Q: What does PBEsol ΔSCF on r2SCAN+rVV10 geometries give for a C atom (in C4H10AlO; bonded to 3 H and C; one of 2 alike) of the adsorbed product of the step O-H* + AlMe2(OiPr) → O-AlMe(OiPr)* + CH4 on hydroxylated wurtzite ZnO(0001) (5.6 bridging OH/nm²) (surface concentration Γ = 0.92 nm⁻²) (remark: its lab check passed, but had no case like this; the slab has an unscreened polarization field; the slab's own field lowers the top's lines by roughly 0.2 eV against the substrate's; the product may have lower forms)?
A: The core-level C 1s binding energy (from the vacuum level of the adsorbate-free surface, calibrated to one measured line) is 288.29 eV.

Task: estimate the HSE06 ΔSCF on r2SCAN+rVV10 geometries result for a C atom (in C7H9MgO3; bonded to H, O and 2 C) of the adsorbed product of the step O-Mg(EtCp)* + O3 → O-Mg(EtCpO3)* (earlier: Mg(EtCp)2 binds at O-H and loses EtCp as EtCpH) on α-cristobalite SiO2(101) surface with 4.9 single silanol groups per nm² (surface concentration Γ = 0.61 nm⁻²) (remark: its lab check passed, but had no case like this; the product may have lower forms).
Answer: core-level C 1s binding energy (from the vacuum level of the adsorbate-free surface, calibrated to one measured line) 291.35 eV

Q: What does HSE06 ΔSCF on r2SCAN+rVV10 geometries give for a C atom (bonded to 3 H and C) of intact adsorbed EtOH on clean a-Al2O3 slab (surface concentration Γ = 0.90 nm⁻²) (remark: one small patch, and a learned potential made the glass; at best metastable, as a reacted form is lower)?
A: The core-level C 1s binding energy (from the vacuum level of the adsorbate-free surface, calibrated to one measured line) is 291.26 eV.

Task: estimate the r2SCAN ΔSCF on r2SCAN+rVV10 geometries result for a C atom (in C9H21O3Ti; bonded to 3 H and C; one of 6 alike) of the adsorbed product of the step O-H* + Ti(OiPr)4 → O-Ti(OiPr)3* + iPrOH on hydroxylated m-HfO2(-111) with 2.3 terminal OH, 2.3 bridging OH and 2.3 H2O per nm² (surface concentration Γ = 0.76 nm⁻²) (remark: its lab check passed, but had no case like this; the product may have lower forms).
Answer: core-level C 1s binding energy (from the vacuum level of the adsorbate-free surface, calibrated to one measured line) 289.61 eV

Q: What does PBEsol ΔSCF on r2SCAN+rVV10 geometries give for a C atom (in C8H19O3Ti; bonded to 3 H and C; one of 6 alike) of the adsorbed product of the step O-Ti(OtBu)3* + H2O → O-Ti(OH)(OtBu)2* + tBuOH (earlier: Ti(OtBu)4 binds at O-H and loses OtBu as tBuOH) on OH-terminated anatase TiO2(001) (4.7 terminal OH nm⁻²) (surface concentration Γ = 0.78 nm⁻²) (remark: its lab check passed, but had no case like this; the real surface's full reconstruction is left out; the product may have lower forms)?
A: The core-level C 1s binding energy (from the vacuum level of the adsorbate-free surface, calibrated to one measured line) is 290.11 eV.

Q: What does PBEsol ΔSCF on r2SCAN+rVV10 geometries give for a C atom (in C4H13N2Si; bonded to 2 H, N and C; one of 2 alike) of the adsorbed product of the step N-SiH2(NEt2)* + NH2 → N-SiH(NH2)(NEt2)* + H (earlier: SiH2(NEt2)2 binds at N-H and loses NEt2 as HNEt2) on (0001)-oriented β-Si3N4 with surface concentrations of 6.0 × 10¹⁴ NH2/cm² and 6.0 × 10¹⁴ NH/cm² (surface concentration Γ = 0.67 nm⁻²) (remark: its lab check passed, but had no case like this; the product may have lower forms)?
A: The core-level C 1s binding energy (from the vacuum level of the adsorbate-free surface, calibrated to one measured line) is 289.93 eV.

Q: What does r2SCAN ΔSCF on r2SCAN+rVV10 geometries give for a C atom (bonded to 3 H and C; one of 12 alike) of intact adsorbed Hf(OtBu)4 on bare (0001)-oriented ruthenium surface (surface concentration Γ = 0.63 nm⁻²) (remark: its lab check passed, but had no case like this)?
A: The core-level C 1s binding energy (from the Fermi level, calibrated to one measured line) is 284.41 eV.

Task: estimate the r2SCAN ΔSCF on r2SCAN+rVV10 geometries result for a C atom (in C13H17HfO; bonded to 3 C and Hf; one of 2 alike) of reacted Hf(MeCp)2Me(OMe) (split into C13H17ClHfO (with Cl from the slab, with no bond to the surface) and CH3 (on Si)) on chlorine-passivated Si(100)-2×1 surface with a single Cl on every dimer atom (surface concentration Γ = 0.42 nm⁻²) (remark: its lab check passed, but had no case like this; other products may be lower).
Answer: core-level C 1s binding energy (from the vacuum level of the adsorbate-free surface, calibrated to one measured line) 289.49 eV